First-principles data

quartz (silicon(IV) oxide) (P3₂21), defect pair of an interstitial H atom and a Sn-for-Si substitution, charge 0, spin 1/2, about C1 symmetry, nucleus: Sn with 3 O at 1.94 to 2.01 Å, part of the defect and with the most spin | r2SCAN on HSE06 geometries (remark: the isotropic part lacks core polarization) | ¹¹⁹Sn isotropic hyperfine parameter: -15361 MHz | axial component b of the tin-119 hyperfine tensor (A∥ = A_iso + 2b): -263 MHz
elemental silicon, Sn–vacancy pair, charge +1, spin 1/2, about C2h symmetry, nucleus: Sn with 6 Si at 2.87 to 2.89 Å, part of the defect, 2.87 Å from the atom with the most spin | DD-PBE0 on HSE06 geometries (remark: sensitive to the k-mesh; the isotropic part lacks core polarization) | ¹¹⁹Sn isotropic hyperfine parameter: 331 MHz | axial component b of the tin-119 hyperfine tensor (A∥ = A_iso + 2b): 11.0 MHz
gallium mononitride, defect pair of a Ga vacancy and a Sn-for-Ga substitution, charge -1, spin 1/2, about C1 symmetry, nucleus: Sn with 4 N at 1.96 to 2.11 Å, part of the defect, 4.63 Å from the atom with the most spin | PBEsol on HSE06 geometries (remark: the isotropic part lacks core polarization) | ¹¹⁹Sn isotropic hyperfine parameter: 6.89 MHz | axial component b of the tin-119 hyperfine tensor (A∥ = A_iso + 2b): -0.30 MHz
rutile SnO2 (P42/mnm), Fe on Sn's site, charge +1, spin 3/2, about D2h symmetry, nucleus: Sn with 6 O at 2.04 to 2.12 Å, 3.17 Å from the atom with the most spin, mean of 2 alike | PBEsol on HSE06 geometries (remark: the ground state is unsure; the isotropic part lacks core polarization) | ¹¹⁹Sn isotropic hyperfine parameter: -76.0 MHz | axial component b of the tin-119 hyperfine tensor (A∥ = A_iso + 2b): -4.80 MHz
baddeleyite-type hafnium(IV) oxide, defect pair of an O vacancy and a Sn-for-Hf substitution, charge -1, spin 1/2, on the O site with 3 Hf at a mean 2.08 Å, about C1 symmetry, nucleus: Sn with 3 O at 2.12 to 2.44 Å, part of the defect and with the most spin | DD-PBE0 on HSE06 geometries (remark: the isotropic part lacks core polarization) | ¹¹⁹Sn isotropic hyperfine parameter: -9466 MHz | axial component b of the tin-119 hyperfine tensor (A∥ = A_iso + 2b): -305 MHz
alpha-aluminum(III) oxide (R-3c), Sn-for-Al substitution, charge 0, spin 1/2, about C3 symmetry, nucleus: Sn with 6 O at 2.07 to 2.21 Å, part of the defect and with the most spin | PBEsol on HSE06 geometries (remark: this charge is never the stable one; the isotropic part lacks core polarization) | ¹¹⁹Sn isotropic hyperfine parameter: -22972 MHz | axial component b of the tin-119 hyperfine tensor (A∥ = A_iso + 2b): -43.3 MHz
monoclinic indium gallium zinc oxide (P2/m), defect pair of a Sn-for-Ga substitution and a N-for-O substitution, Ga and Zn ordered in rows, charge +1, spin 1/2, on the O site with 2 Ga and 2 Zn at a mean 2.03 Å, about C1 symmetry, nucleus: Sn with 4 O at 1.96 to 2.14 Å and 1 N at 2.03 Å, part of the defect, 2.03 Å from the atom with the most spin | DD-PBE0 on HSE06 geometries (remark: the isotropic part lacks core polarization) | ¹¹⁹Sn isotropic hyperfine parameter: 394 MHz | axial component b of the tin-119 hyperfine tensor (A∥ = A_iso + 2b): 10.7 MHz
zinc monoxide, Sn-for-Zn substitution, charge +1, spin 1/2, about C3v symmetry, nucleus: Sn with 4 O at 2.01 to 2.02 Å, part of the defect and with the most spin | PBEsol on HSE06 geometries (remark: probably depends on the cell's size; the isotropic part lacks core polarization) | ¹¹⁹Sn isotropic hyperfine parameter: -5030 MHz | axial component b of the tin-119 hyperfine tensor (A∥ = A_iso + 2b): -0.16 MHz